First-principles data

formula & space group & method & absorptive part of the interband relative permittivity at 0.5 eV & absorptive part of the interband relative permittivity at 0.75 eV & absorptive part of the interband relative permittivity at 1 eV & absorptive part of the interband relative permittivity at 1.25 eV & absorptive part of the interband relative permittivity at 1.5 eV & absorptive part of the interband relative permittivity at 2 eV \\
\hline
Sr$_2$Au$_3$Al$_4$Ge & P-4m2, #115 & r²SCAN & 79 & 45 & 37 & 30 & 20 & 13 \\